DFT results

[HSE06+SOC] AgTiF5 (Immm), holes: maximum power factor divided by relaxation time at 300 K = 29 ×10¹⁰ W/(m K² s), maximum power factor divided by relaxation time at 600 K = 36 ×10¹⁰ W/(m K² s), maximum power factor divided by relaxation time at 900 K = 33 ×10¹⁰ W/(m K² s)